Calculated properties

crystal & symmetry & theory & mean imaginary part of the interband dielectric function from 800 to 2500 nm \\
\hline
purple plague (Al2Au) & - & DFT-r2SCAN & 8.8 \\
PtNi2Sc4 & R-3m, no. 166 & DFT-r2SCAN & 37 \\
AgPd5Ni4 & P4/mmm, no. 123 & DFT-r2SCAN & 38 \\
CuPt14Ti & P4/mmm, no. 123 & DFT-r2SCAN & 76 \\